Simulation summary

VMn3P4 (Pm) was studied in r2SCAN, where its unscreened plasma frequency equals 1.78 eV, its v<sub>F</sub>,rms equals 1.97 ×10⁵ m/s, its λ × ρ<sub>0</sub> equals 33.0 ×10⁻¹⁶ Ω m², its ω<sub>p</sub>,min equals 1.66 eV, its highest plasma frequency ω<sub>p</sub> in any direction equals 1.98 eV and its resistivity–mean free path product along the best axis equals 28.8 ×10⁻¹⁶ Ω m². Within r2SCAN, Ti<sub>4</sub>Cu<sub>2</sub>Ga<sub>5</sub> (P2/m, monoclinic) is found to have an unscreened plasma frequency of 2.47 eV, a v<sub>F</sub>,rms of 2.41 ×10⁵ m/s, a λ × ρ<sub>0</sub> of 21.3 ×10⁻¹⁶ Ω m², an ω<sub>p</sub>,min of 1.81 eV, a highest plasma frequency ω<sub>p</sub> in any direction of 3.25 eV and a resistivity–mean free path product along the best axis of 12.7 ×10⁻¹⁶ Ω m². Within r2SCAN, BaAgIn<sub>2</sub> (Cmcm, orthorhombic) is found to have an unscreened plasma frequency of 3.89 eV, a v<sub>F</sub>,rms of 6.05 ×10⁵ m/s, a λ × ρ<sub>0</sub> of 20.8 ×10⁻¹⁶ Ω m², an ω<sub>p</sub>,min of 3.45 eV, a highest plasma frequency ω<sub>p</sub> in any direction of 4.31 eV and a resistivity–mean free path product along the best axis of 17.1 ×10⁻¹⁶ Ω m². Mg<sub>2</sub>Zn<sub>2</sub>Sn (Cmmm, orthorhombic) was studied in r2SCAN, where its unscreened plasma frequency equals 8.14 eV, its v<sub>F</sub>,rms equals 12.4 ×10⁵ m/s, its λ × ρ<sub>0</sub> equals 9.76 ×10⁻¹⁶ Ω m², its ω<sub>p</sub>,min equals 7.45 eV, its highest plasma frequency ω<sub>p</sub> in any direction equals 9.06 eV and its resistivity–mean free path product along the best axis equals 8.11 ×10⁻¹⁶ Ω m². YMg<sub>5</sub>Cu<sub>2</sub> (Immm, orthorhombic) was studied in r2SCAN, where its unscreened plasma frequency equals 5.82 eV, its v<sub>F</sub>,rms equals 7.31 ×10⁵ m/s, its λ × ρ<sub>0</sub> equals 11.0 ×10⁻¹⁶ Ω m², its ω<sub>p</sub>,min equals 5.64 eV, its highest plasma frequency ω<sub>p</sub> in any direction equals 5.92 eV and its resistivity–mean free path product along the best axis equals 10.7 ×10⁻¹⁶ Ω m². NbPdPtAl (P4mm, tetragonal) was studied in r2SCAN, where its unscreened plasma frequency equals 5.68 eV, its v<sub>F</sub>,rms equals 5.97 ×10⁵ m/s, its λ × ρ<sub>0</sub> equals 9.71 ×10⁻¹⁶ Ω m², its ω<sub>p</sub>,min equals 4.71 eV, its highest plasma frequency ω<sub>p</sub> in any direction equals 6.10 eV and its resistivity–mean free path product along the best axis equals 8.27 ×10⁻¹⁶ Ω m². Rb<sub>2</sub>HgBr (Cmcm, orthorhombic) was studied in r2SCAN+rVV10, where its unscreened plasma frequency equals 2.59 eV, its v<sub>F</sub>,rms equals 5.06 ×10⁵ m/s, its λ × ρ<sub>0</sub> equals 41.6 ×10⁻¹⁶ Ω m², its ω<sub>p</sub>,min equals 0.60 eV, its highest plasma frequency ω<sub>p</sub> in any direction equals 3.71 eV and its resistivity–mean free path product along the best axis equals 21.9 ×10⁻¹⁶ Ω m². BaAgAuSn2 (I-4m2) was studied in r2SCAN, where its unscreened plasma frequency equals 5.08 eV, its v<sub>F</sub>,rms equals 8.73 ×10⁵ m/s, its λ × ρ<sub>0</sub> equals 17.0 ×10⁻¹⁶ Ω m², its ω<sub>p</sub>,min equals 4.74 eV, its highest plasma frequency ω<sub>p</sub> in any direction equals 5.70 eV and its resistivity–mean free path product along the best axis equals 14.9 ×10⁻¹⁶ Ω m².